Computed values

Task: estimate the PBEsol ΔSCF on r2SCAN+rVV10 geometries result for a surface Rh atom (bonded to 9 Rh, and to Ru of the adsorbate; level with the adsorbate-free surface's top heavy atom; one of 3 alike) beside the adsorbed product of the step RuCp2 → Ru(C5H5)* + C5H5* on adsorbate-free Rh(111) (surface concentration Γ = 1.01 nm⁻²) (remark: its lab check passed, but had no case like this; the product may have lower forms).
Answer: core-level Rh 3d5/2 binding energy (from the Fermi level, calibrated to one measured line) 307.05 eV and core-level Rh 3d5/2 binding-energy shift (relative to the substrate's own line) -0.17 eV